compound	case	method	remark	net growth per cycle (GPC) of Ru at 100 °C [atoms/nm²]	net growth per cycle (GPC) of Ru at 200 °C [atoms/nm²]	net growth per cycle (GPC) of Ru at 300 °C [atoms/nm²]	net growth per cycle (GPC) of Ru at 400 °C [atoms/nm²]
thermal Ru ALD on Ru(0001) using a Ru(EtCp)2/CH₃CH₂I/H₂ pulse sequence	doses: 10 Pa for 2 s then 100 Pa for 10 s then 100 Pa for 10 s, with 5 s purges	a mean-field microkinetic model on rev-vdW-DF2 (worse than guessing on published processes)	this model missed its lab check; the model has no sink for the precursor's carbon, so any that stays limits growth; no growth of Ru, with solid C favoured; that may be false, as this functional puts deposition too far uphill	0.00	0.00	0.010	0.074